m-HfO2, complex of tin on the hafnium site and nitrogen on the oxygen site, charge 0, spin 1/2, on the O site with 3 Hf at a mean 2.08 Å, about C1 symmetry, nucleus: Hf with 6 O at 2.04 to 2.25 Å and 1 N at 2.19 Å, 2.19 Å from the atom with the most spin by PBEsol on HSE06 geometries (remark: this charge is never the stable one) → atomic spin population (Voronoi partitioning) -0.007 electrons